First-principles data

crystal; space group; case; functional; remark; result
gallium zinc oxide (amorphous, 1 Ga per 5 Zn); -; "O atom (bonded to 4 Zn; 3.97 Å from the defect) at interstitial H (charge -1; as a hydroxyl; nearest metals Zn at 2.3 Å, Zn at 2.5 Å, Zn at 2.8 Å, Zn at 3.0 Å and Zn at 3.4 Å)"; LAK on r2SCAN geometries; "such values missed their lab check; a learned potential made the glass; metals trap two of the electrons, and in HSE06 such forms are almost never as stable as charge +1; includes a lasting rearrangement of the glass"; quadrupole coupling C_Q of ¹⁷O 1.77 MHz
alpha-Al2O3; R-3c, No. 167; Ga–vacancy defect pair (Ga_Al–V_Al), charge 0, spin 3/2, about C1 symmetry, nucleus: O with 4 Al at 1.86 to 2.07 Å, 5.56 Å from the atom with the most spin; HSE06; "a state with opposed spins is lower; the ground state is unsure"; "isotropic ¹⁷O hyperfine coupling a -11.9 MHz; axial ¹⁷O hyperfine coupling b (A∥ = a + 2b) -8.63 MHz; quadrupole coupling eQVzz/h of ¹⁷O 3.50 MHz; field-gradient asymmetry η 0.75; net spin on the atom (in its Voronoi cell) 0.148 electrons; net s spin on the atom (in its PAW sphere) 0.006 electrons"
Si2ON2; Cmc2_1, No. 36; Li incorporated on the Si sublattice (Li_Si); r2SCAN with HSE06 band edges; "an unsure finite-size correction; the host's gap may be too narrow; the carriers probably lie mostly on the host's atoms"; transition level above valence band (+3/+1) 0.63 eV
W; Pm-3n, No. 223; interstitial B atom (B_i), in equilibrium with B2H6 and H2 at 1 bar each, compound phases excluded; r2SCAN+rVV10 on rescaled r2SCAN geometries; the same calculation in r2SCAN missed its lab check on heats of solution; "log10 of the solubility in B atoms per host atom (100 °C) -18.2; log10 of the solubility in B atoms per host atom (400 °C) -7.6; log10 of the solubility in B atoms per host atom (800 °C) -2.5"